With MACE-MPA-0 (machine-learned potential), we obtain for CuHg2BSe4 (space group I-4) (remark: without LO-TO splitting) a highest optical phonon frequency at Γ of 465 1/cm.
Calculations on K2CdZrO4 (space group I-4) (constrained to the K2CdTiO4 lattice) with r²SCAN+D3(BJ)-ATM (remark: without LO-TO splitting) yield a highest optical phonon frequency at Γ of 733 1/cm.
Calculations on CuCNSe (space group P63mc) with r²SCAN+D3(BJ) (remark: without LO-TO splitting) yield a highest optical phonon frequency at Γ of 2199 1/cm.
Calculations on Ba2CaSeO6 (space group Fm-3m) with PBEsol (remark: without LO-TO splitting) yield a highest optical phonon frequency at Γ of 705 1/cm.
Calculations on NbRuRhCu (space group Pmmm) with HSE06 (remark: without LO-TO splitting) yield a highest optical phonon frequency at Γ of 238 1/cm.
Calculations on CsZn4BiAs2 (space group P4/mmm) (at a pressure of 2 GPa) with HISS+SOC (remark: without LO-TO splitting) yield a highest optical phonon frequency at Γ of 226 1/cm.
Calculations on SrMg2P2 (space group I4/mmm) with PET-OMat-S (machine-learned potential) (remark: without LO-TO splitting) yield a highest optical phonon frequency at Γ of 346 1/cm.
Calculations on RbCdYBr6 (space group P312) with PBEsol (remark: without LO-TO splitting) yield a highest optical phonon frequency at Γ of 202 1/cm.